Computed values

Within r2SCAN+rVV10 shifted to the HSE06 gap, Zn₂CdMg₂Te₅ (I4̄m2, tetragonal) is found to have a refractive index for 589 nm light polarised normal to the c axis of 2.77 and a RI at 589 nm (along c) of 2.75.
C₇H₃Br₂N (C2/m, monoclinic) was studied in r2SCAN+rVV10, where its formation energy from the elements equals 0.15 eV atom⁻¹.